Computed values

Crystal  Symmetry  System  Theory  Remark  Result
gaseous AsFCl⁻  -  singlet, anion of: chlorofluoroarsenic  ωB97X-D3(BJ)  -  ZPE correction 0.067 eV
antipolar o-Hf₀.₅Zr₀.₅O₂ (Pbca) with 12.5% of cation sites occupied by Al and 12.5% by Nb  -  stress-free, one quasi-random Hf12Zr12Al4Nb4O64 cell  r2SCAN  not checked against measurements  smallest of the three pseudocubic lattice parameters 4.960 angstrom; intermediate pseudocubic lattice constant 5.037 angstrom; max(apc, bpc, cpc) 5.185 angstrom
elementary step BH₂I* + * → BHI* + H* on Mo(321)  -  -  harmonic transition-state theory on RPBE//rev-vdW-DF2  -  base-10 logarithm of the forward reaction rate constant in s⁻¹ at 200 °C 7.2; base-10 logarithm of the forward reaction rate constant in s⁻¹ at 300 °C 8.3; base-10 logarithm of the forward reaction rate constant in s⁻¹ at 400 °C 9.0; common logarithm of the rate constant of the back reaction in s⁻¹ per site, at 300 °C and unit coverages 8.2; log₁₀ of the surface reaction probability per collision from the gas phase at 300 °C 0.0
unsupported (112) nanosheet comprising 8 cationic layers of t-ZrO₂ (P42/nmc)  -  indexed on a 3.6 × 3.6 × 5.2 Å cell, with 2 H2O taken up on each face per 37 Å² cell  r²SCAN+rVV10  not checked against measurements; it may have no barrier to the lower form; only metastable  layer-resolved ECoN averaged over both slab faces, cation layer 1 from the surface 5.9; layer-resolved ECoN averaged over both slab faces, cation layer 2 from the surface 6.3; layer-resolved ECoN averaged over both slab faces, cation layer 3 from the surface 6.6; layer-resolved ECoN averaged over both slab faces, cation layer 4 from the surface 6.4
rhombohedral BaTiO₃  -  point defect Al_Ti  r²SCAN with HSE06 band edges + a polaron self-interaction correction  a charge may not be stable; such peaks were too low in GaN; this method missed its lab check on levels  free-to-bound emission peak (radiative electron capture, initial q = 0) 2.01 eV
single gas-phase pair of neutral Se and I atoms  -  lowest electronic state found, relative to the separate atoms  scalar-relativistic CCSD(T)  not checked against measurements  V(r = 0.8 Å) 544.5 eV; V(r = 0.9 Å) 336.8 eV; V(r = 1 Å) 215.8 eV; V(r = 1.1 Å) 142.8 eV; V(r = 1.2 Å) 96.15 eV; V(r = 1.3 Å) 64.92 eV
AlBr2I adsorbed on Al-terminated Al3Ta(110)  -  -  detailed balance with unit sticking on r²SCAN+rVV10//rev-vdW-DF2  the same calculation in rev-vdW-DF2 missed its lab check on binding energies  log10(k_des/s⁻¹) at 200 °C -9.7; log10(k_des/s⁻¹) at 300 °C -5.0; log10(k_des/s⁻¹) at 400 °C -1.8
bare Pt(111)  -  reaction Hf(NMe2)4 → C8H23HfN4* + H* (by C-H scission; Hf(NMe2)4 = tetrakis(dimethylamido)hafnium) at a full inhibitor layer of aniline (bound by aniline → aniline*; 1.8 per nm²), less one molecule per cell,, 1.67 nm² cell, gas at 10 Pa  transition-state theory on r²SCAN+rVV10  not checked against measurements; assumes that the H is carried off; with estimated vibrations  log10(net TOF / s⁻¹) at 150 °C, without competing reactions 1.3; log10(net TOF / s⁻¹) at 250 °C, without competing reactions 3.4; log10(net TOF / s⁻¹) at 350 °C, without competing reactions 4.0
extra copper atom in a bond-switched, ordinary-density glassy SiO₂ model  -  charge -1, Fermi level at mid-gap, mean over cells' lowest sites  r2SCAN  not checked against measurements; the glass is a bond-switching model  formation energy with μ_Cu = E(bulk Cu) 4.28 eV; solution energy referenced to the isolated Cu atom 0.38 eV
4H-SiC  #186  (Cᵢ–B_Si) defect complex, 4H polytype, charge -1, on the Si site with 4 C at 1.88 to 1.89 Å, atom: C with 1 B at 1.57 Å and 3 Si at 1.83 to 1.93 Å, 1.6 Å from the defect  PBEsol ΔSCF on r²SCAN geometries  such values missed their lab check  C 1s XPS chemical shift vs. the equivalent site in the defect-free crystal -0.71 eV; C 1s BE shift referenced to the mean over C sites in the pristine host -0.68 eV
Ta  #229  Os substituting for Ta at the (112) coherent twin boundary, after sliding sideways from the ideal structure  r2SCAN  not checked against measurements  segregation energy at the site closest to the fault plane (negative = bound) 0.333 eV; minimum segregation energy among sites near the fault, negative if attractive 0.116 eV
single gas-phase pair of neutral Si and Y atoms  -  lowest electronic state found, relative to the separate atoms  scalar-relativistic MP2  not checked against measurements  V(r = 0.25 Å) 6265.6 eV; V(r = 0.3 Å) 4080.0 eV; V(r = 0.35 Å) 2804.3 eV; V(r = 0.4 Å) 2018.8 eV; V(r = 0.45 Å) 1492.8 eV; V(r = 0.5 Å) 1102.2 eV
an O vacancy in amorphous In-Ga oxide (In:Ga = 2:1)  -  mean over sites, Fermi level at the conduction band minimum, against ½O2  HSE06 (relaxed in HSE06)  a learned potential made the glass; not checked against measurements  E^f (q = +2) 2.59 eV
initially unpassivated aluminum (110) surface with fluorine adsorbed to an areal density of 17.8 atoms/nm²  -  0.90 nm² cell  r²SCAN+rVV10  a rebuilt layer, which a real surface needn't reach; from a provisional projection  avg. ICOHP(Al–Al) of intact backbonds before modification (lifted surface Al bound to 6 added F) -2.69 eV; ICOHP averaged over the remaining back bonds to Al after the modification step, for a lifted surface Al bonded to 6 of the added F atoms -0.73 eV
amorphous SiOCN with 11% H (modelled as Si40O40N18C10H14)  -  reaction Si-N + H2O → Si-OH + H-N of one molecule with one Si-N bond, at one 1.73 Å bond picked for a low transition state, with the attacked Si bonded to 2 O, 1 N and 1 C, and the leaving N to 3 Si at angles of 107° and 135° to the bond  r²SCAN+rVV10  the glass is a bond-switching model; rough, as the saddle's unstable mode wasn't resolved; the attacked bond doesn't fully break  transition-state ΔZPE with respect to the free molecule and the bare glass 0.12 eV
sandwich of m-phase HfO₂(010) between tungsten (110) slabs (oxygen content raised by 5.6 atoms per nm²)  -  Hf atom (bonded to 7 O at 2.01 to 2.29 Å; 5.4 Å into the monoclinic HfO2(010) from the electrode's outer plane) in a stack  r2SCAN  one small model of the interface  ground-state Bader charge of Hf 2.73 e
β-Si3N4(0001) with 6.0 NH2 and 6.0 NH per nm²  -  etch step (*N)2(*NH)Si(NH2) + HF(g) + HF(g) → (*N)2(*NH)SiF + HF(g) + NH3(g) (HF replacing NH2, with a second HF as the proton's relay), 1.50 nm² cell  RPBE//r²SCAN+rVV10  r2SCAN+rVV10 missed its lab check on barriers; a higher saddle may lie on the way; the saddle covers only a later part of the step  Ea (relative to an intermediate) 1.32 eV; transition state energy with respect to the separated reactants 0.34 eV
single Sb impurity on a lattice site in the uppermost plane of the stepped (101̄5) surface of Ru  -  -  BEEF-vdW on rescaled rev-vdW-DF2 geometries  the same calculation in rev-vdW-DF2 missed its lab check on pure metals  E_subst for Sb replacing Ru, with μ(Sb) = E(SbH₃, gas) − (3/2)E(H₂, gas) and μ(Ru) = E(solid Ru) per atom -3.82 eV; segregation energy ΔE_seg referenced to a like site 3.9 Å beneath the surface (negative values favour this site) -3.21 eV
the gas-phase dissociative electron attachment e⁻ + SiH(OSiH3) → Si(OSiH3) + H⁻  -  -  PBE0-D3(BJ)//ωB97X-D3(BJ)  not checked against measurements  0 K thermochemical threshold energy 2.40 eV
gas-phase dissociation iPr-amd → CH3CNCH(CH3)2 + NiPr  -  parent molecule: the neutral radical of the N,N'-diisopropylacetamidinato ligand  B2GP-PLYP-D3(BJ)//ωB97X-D3(BJ)  not checked against measurements  dissociation energy at 0 K 3.32 eV
single Hf atom on freestanding 1H-WS₂ monolayer with one S vacancy in the top S layer  -  at the transition state for passing through  r²SCAN+rVV10  -  z (mid-plane of the sheet = 0) -0.64 angstrom; Bader charge of Hf 1.60 e; atomic moment of hafnium by Hirshfeld analysis 0.00 μB; total spin moment M_tot 0 μB; closest Hf–S distance 2.31 angstrom; closest Hf–W distance 2.55 angstrom
amorphous HfO2 with 6.7 OH per nm²  -  H2 adsorbed on a full inhibitor layer of bis(dimethylamino)dimethylsilane (bound by SiMe2(NMe2)2 + H* → SiC4H12N* + C2H7N; 1.7 per nm²), 1.19 nm² cell  optB88-vdW//r²SCAN+rVV10  r2SCAN+rVV10 missed its lab check on layers' densities and losses; one patch of a glass that a learned potential made  ΔE_ads for the molecularly adsorbed state (negative = stable) -0.10 eV
clean W(110) surface  -  MoCl5 adsorbed on a full inhibitor layer of methanesulfonic acid (bound by MeSO3H → CH3SO3* + ½ H2; 6.1 per nm²), less one molecule per cell,, 1.48 nm² cell  transition-state theory on r²SCAN+rVV10  not checked against measurements; with estimated vibrations  Arrhenius desorption activation energy of the intact molecule at 400 °C 2.29 eV; log10(ν_des / s⁻¹) for desorption of the intact molecule at 400 °C 18.7; lg(k_des/s⁻¹), molecular desorption, T = 250 °C -3.4; lg(k_des/s⁻¹), molecular desorption, T = 400 °C 1.6; lg(k_des/s⁻¹), molecular desorption, T = 550 °C 4.7
interstitial hydrogen in amorphous indium gallium oxide (In:Ga = 3:1)  -  180-atom sample no. 8  r²SCAN + transition-state theory  a learned potential made the glass; the activation energy is too high, to judge by measurements  log10 diffusion coefficient (cm²/s) of the defect with charge +1 at T = 100 °C -21.3; log10 diffusion coefficient (cm²/s) of the defect with charge +1 at T = 200 °C -17.2; log10 diffusion coefficient (cm²/s) of the defect with charge +1 at T = 300 °C -14.5; log10 diffusion coefficient (cm²/s) of the defect with charge +1 at T = 400 °C -12.6